First-principles data

Calculations on a single N atom inserted into amorphous Ir45Ta55 (single cell, most stable site, Ta neighbors at 2.07, 2.08, 2.16, 2.21, 2.29, 2.42 Å, ZPE not included) with DFT-r2SCAN (remark: not checked against measurements; a learned potential made the glass) yield a dissolution energy per atom from gaseous N2 at the most stable site of -2.13 eV.
Calculations on an O atom (bonded to 2 In and 1 Ga; to 2 In and 2 Ga without the defect; 3.32 Å from the defect) at an O vacancy (charge +2; the missing O was bonded to 1 In and 2 Ga; nearest metals Ga at 2.1 Å, Ga at 2.2 Å, In at 2.9 Å, In at 3.3 Å and Ga at 3.4 Å) in amorphous In-Ga oxide (In:Ga = 1:2) with DFT-r2SCAN (remark: such values missed their lab check; a learned potential made the glass) yield a C_Q(¹⁷O) of 3.16 MHz and a quadrupolar asymmetry parameter ηQ of 0.16.
With DFT-HSE06, we obtain for the V_O–La_Hf pair in hafnon (HfSiO4) (charge 0, spin 1/2, about Cs symmetry, nucleus: O with 1 Si at 1.64 Å and 2 Hf at 2.11 to 2.32 Å, 3.29 Å from the atom with the most spin, mean of 2 alike) (remark: this charge is never the stable one; the sign means little, as η is near 1) an e²qQ/h for ¹⁷O of -3.03 MHz and an electric field gradient asymmetry parameter of 0.95.
With HISS, we obtain for Hf on Si's site next to interstitial Na in α-quartz SiO2 (space group P3221) (net spin 0 μB at charge +1 and 1 μB at charge 0) (remark: one charge is never the lowest (negative U)) a generalised configuration coordinate offset ΔQ between the +1 and 0 charge states of 4.73 amu^½ Å and a peak atomic displacement for the +1/0 charge-state pair of 0.41 Å.
Calculations on *N2O → *N2 + *O on Mo(110) predosed with chlorine to 8.9 atoms nm⁻² (1.12 nm² surface supercell) with optB88-vdW//rev-vdW-DF2 (remark: not checked against measurements; the layer rearranges into a higher form than its reference, and a lower one may exist; an adsorbed state may be short-lived) yield a ΔE of reaction with adsorbates at infinite separation of -2.93 eV.
With PBEsol on r2SCAN geometries, we obtain for In_N in tetragonal TiAlN2 (space group I4_1/amd) (alloy with an ordered atomic arrangement) (remark: not checked against measurements) an In impurity formation energy, referenced to bulk In and N2 of 13.37 eV.
With harmonic transition-state theory on rev-vdW-DF2, we obtain for the elementary step CH3CH2OH* + * → CH3CHOH* + H* on Pt(111) (remark: this method missed its lab check on barriers) a log10 kf(200 °C) in s⁻¹ of 8.3, a log10 kf(300 °C) in s⁻¹ of 9.2, a log10 kf(400 °C) in s⁻¹ of 9.8, a log10 of the reverse reaction rate per site in s⁻¹ at unit coverages and 300 °C of 5.7 and a log10 of the probability of reaction per surface impingement from the gas at 300 °C of -1.6.
With DFT-r2SCAN, we obtain for the Ti_Si–O_C pair in 4H-SiC (4H polytype, charge -1, Cs symmetry, local vibrational mode: the only one, in a phonon gap) (remark: its lab check passed, but had no case like this) a harmonic wavenumber of 645 cm⁻¹.
With RPBE//rev-vdW-DF2, we obtain for the surface step MoI4* + SiH3* → MoI3* + SiH3I* on the silicon-terminated (110) face of Mo5Si3 (remark: only an estimate, as no saddle converged) a reaction barrier referenced to the separately adsorbed reactants of 1.32 eV.
Calculations on a single Ru adatom on Si(100)-(2×1), with one OH and one H on each dimer, and every OH on the same side of the row (incl. any reaction with the surface) with rev-vdW-DF2 (remark: the same calculation in r2SCAN+rVV10 missed its lab check; may include a change of the surface itself; an atom lies within the surface; it reacts with the surface, and a lower structure may well be missing) yield a binding energy relative to the free atom (positive = bound) of 6.17 eV.
With r2SCAN molecular dynamics, we obtain for a recoiling Se atom in WSe2 (2H polytype, bonded to 3 W, 168-atom cell at 0 K, at r2SCAN+rVV10's lattice, kicked about 3° off [11-20], 47° from pointing at a bonded neighbour, on a line that passes 0.2 Å from the Se atom 3.3 Å ahead, one trajectory after a recoil of 29.7 eV) a PKA kinetic energy at t = 60.79 fs of 3.36 eV, a PKA kinetic energy at t = 91.85 fs of 0.29 eV, a PKA kinetic energy at t = 141.93 fs of 0.98 eV, a PKA kinetic energy at t = 206.41 fs of 2.57 eV, a PKA kinetic energy at t = 308.83 fs of 0.01 eV and a PKA kinetic energy at t = 465.91 fs of 0.41 eV.
Calculations on the Si_Al–O_N pair in wurtzite AlN (space group P6_3mc) (charge -1, spin 1/2, about Cs symmetry, nucleus: Al with 4 N at 1.87 to 1.91 Å, 5.13 Å from the atom with the most spin, mean of 2 alike) with r2SCAN on HSE06 geometries yield a quadrupole coupling constant CQ(²⁷Al) of 3.19 MHz and a spin-up minus spin-down electron count in the atom's Voronoi cell of 0.006 electrons.
With G0W0@ωB97X-D3(BJ)//ωB97X-D3(BJ), we obtain for gaseous Si(iBu)F3 (name: trifluoro(isobutyl)silane) an ionisation energy of occupied level 13, counted from the highest, degenerate levels grouped of 16.6 eV, an ionisation energy of occupied level 14, counted from the highest, degenerate levels grouped of 17.2 eV, an ionisation energy of occupied level 15, counted from the highest, degenerate levels grouped of 18.1 eV, an ionisation energy of occupied level 16, counted from the highest, degenerate levels grouped of 19.5 eV and an ionisation energy of occupied level 17, counted from the highest, degenerate levels grouped of 19.9 eV.
Calculations on the band of the O-H stretch of OH bonded to Ga (one mode per cell) at the reacting site before the step O-H* + AlMe3 → O-AlMe2* + CH4 on amorphous InGaZnO4 surface model (OH coverage = 6.9 nm⁻²) (1.2 nm² supercell) with r2SCAN+rVV10 (remark: one small patch, and a learned potential made the glass) yield an average length of the stretching bonds of 0.961 Å and a Cartesian interatomic force constant along the bond of 50.2 eV/Å².
Calculations on Mg diffusion along the coincidence interface of Mo(001) with TiN(001) (commensurate 8:9 interface supercell, rotated 45°, TiN strained -0.7%/-0.7%) with DFT-PBEsol (remark: the same calculation in r2SCAN missed its lab check; an idealized interface) yield a diffusion barrier of the Mg_MoV_Mo pair along [010] of 1.80 eV, a diffusion barrier of the Mg_MoV_Mo pair along [-100] of 1.80 eV, a magnesium interstitial or interstitialcy migration barrier in the [010] direction of 1.88 eV and a magnesium interstitial or interstitialcy migration barrier in the [-100] direction of 1.88 eV.
Calculations on an O atom (bonded to 4 In at 2.09 to 2.33 Å) in amorphous In-Ga-Zn-O (In:Ga:Zn = 3:2:1) (undefected host, quenched structure no. 8) with DFT-r2SCAN (remark: such values missed their lab check; a learned potential made the glass) yield a C_Q(¹⁷O) of 3.26 MHz and a quadrupolar asymmetry parameter ηQ of 0.82.